Calculated properties

## γ-molybdenum monocarbide, biaxial ε_∥ = +1%, (0001) plane
HSE03 results
remark: without LO-TO splitting
highest phonon wavenumber at q = 0 (without LO–TO splitting): 608 cm^-1

## Cd3Zn2Te5 (space group R3m), -1.5% [11-20] uniaxial strain
HSE results
remark: without LO-TO splitting
highest phonon wavenumber at q = 0 (without LO–TO splitting): 186 cm^-1

## VCoGa2 (space group P4/mmm)
r²SCAN results
remark: without LO-TO splitting
highest phonon wavenumber at q = 0 (without LO–TO splitting): 286 cm^-1

## TiCr5 (space group C2/m), biaxial ε_∥ = -1.6%, (010) plane
r²SCAN results
remark: without LO-TO splitting
highest phonon wavenumber at q = 0 (without LO–TO splitting): 377 cm^-1

## Al3P2As (space group I-4m2)
GGA-PBEsol results
remark: without LO-TO splitting
highest phonon wavenumber at q = 0 (without LO–TO splitting): 437 cm^-1

## SrCa2NSb (space group P4/mmm)
PET-MAD-S 1.6+D3(BJ) (machine-learned potential) results
remark: without LO-TO splitting
highest phonon wavenumber at q = 0 (without LO–TO splitting): 324 cm^-1

## YZr2Rh3 (space group P4/mmm)
HSE results
remark: without LO-TO splitting
highest phonon wavenumber at q = 0 (without LO–TO splitting): 208 cm^-1

## AlB2N3 (space group Imm2), -0.5% [010] uniaxial strain
r²SCAN results
remark: without LO-TO splitting
highest phonon wavenumber at q = 0 (without LO–TO splitting): 959 cm^-1

## Zn4S2SeTe (space group I-42m)
GGA-PBEsol results
remark: without LO-TO splitting
highest phonon wavenumber at q = 0 (without LO–TO splitting): 294 cm^-1

## molybdenum dinitride (space group P63/mmc)
r²SCAN results
remark: without LO-TO splitting
highest phonon wavenumber at q = 0 (without LO–TO splitting): 1127 cm^-1

## MgTl2O2 (space group R-3m)
r2SCAN+D3(BJ) results
remark: without LO-TO splitting
highest phonon wavenumber at q = 0 (without LO–TO splitting): 496 cm^-1

## SrMg2O3 (space group Immm)
GGA-PBEsol results
remark: without LO-TO splitting
highest phonon wavenumber at q = 0 (without LO–TO splitting): 557 cm^-1

## Ge5S3Se2 (space group C2/m)
GGA-PBEsol results
remark: without LO-TO splitting
highest phonon wavenumber at q = 0 (without LO–TO splitting): 212 cm^-1

## Cs2Rb2OIBr (space group I4mm)
r²SCAN results
remark: without LO-TO splitting
highest phonon wavenumber at q = 0 (without LO–TO splitting): 240 cm^-1

## MgZn3TeSe3 (space group Pm), at the lattice parameters of CdZn3TeSe3
PET-MAD-S 1.6 (machine-learned potential) results
remark: without LO-TO splitting
highest phonon wavenumber at q = 0 (without LO–TO splitting): 297 cm^-1

## PtSSe (space group C2/m), ε_biax = +2.4% in the (100) plane, all other strains zero
rVV10 results
remark: without LO-TO splitting
highest phonon wavenumber at q = 0 (without LO–TO splitting): 297 cm^-1